Simulation summary

Cs3NaPb4 (No. 63) | r2SCAN | electronic permittivity 9.27 | ionic permittivity 4.82 | refractive index 3.05 | birefringence 0.610 | reflectance below the gap 0.256 | electronic polarisability 63.5 Å³ per formula unit
Ge4SiS6 (No. 9), hole transport | HSE06+SOC | Seebeck coefficient at 600 K (doping 1e+18 per cm³) 666 μV/K | Seebeck coefficient at 600 K (doping 1e+19 per cm³) 468 μV/K | Seebeck coefficient at 600 K (doping 1e+20 per cm³) 273 μV/K | Seebeck coefficient at 600 K (doping 1e+21 per cm³) 93 μV/K
Rb3AuPb4 (No. 59) | r2SCAN | highest polar longitudinal frequency 127 cm-1
Cd3Mn2Te5 (No. 119), at T = 300 K | r2SCAN+rVV10 | lattice thermal conductivity within one 100 nm grain (a) 2.1 W/(m K) | lattice thermal conductivity within one 100 nm grain (b) 2.1 W/(m K) | lattice thermal conductivity within one 100 nm grain (c) 1.3 W/(m K)
NaReO4 (I41/a) | HSE06 | electronic permittivity 2.86 | refractive index 1.69 | birefringence 0.064 | reflectance below the gap 0.066 | electronic polarisability 7.56 Å³ per formula unit
Cu2CrS4 (No. 121) | r2SCAN+rVV10 | volume 19 Å³ per atom
LiIrSn4 (I4/mcm) | r2SCAN+SOC (remark: The undoped crystal's own electrons and holes change the coefficient by 10 μV/K or more up to 10²¹ per cm³ at 300 K, up to 10²¹ at 600 K and up to 10²¹ at 900 K, and the second set's often at heavier doping and lower temperature too. Those values, of which some even have their sign reversed, hang on the overlap, and on giving electrons and holes the same relaxation time. HSE06 gives these bands no gap) | undoped conductivity over relaxation time (a, 300 K) 61 ×10¹⁸ per Ω m s | undoped conductivity over relaxation time (a, 600 K) 65 ×10¹⁸ per Ω m s | undoped conductivity over relaxation time (a, 900 K) 70 ×10¹⁸ per Ω m s | undoped conductivity over relaxation time (c, 300 K) 220 ×10¹⁸ per Ω m s | undoped conductivity over relaxation time (c, 600 K) 270 ×10¹⁸ per Ω m s | undoped conductivity over relaxation time (c, 900 K) 310 ×10¹⁸ per Ω m s
Ba2SrMoO6 (No. 12) | r2SCAN | strongest infrared line 527 cm-1 | strongest infrared line's intensity 1757 km/mol | total infrared intensity 11552 km/mol | highest polar longitudinal frequency 701 cm-1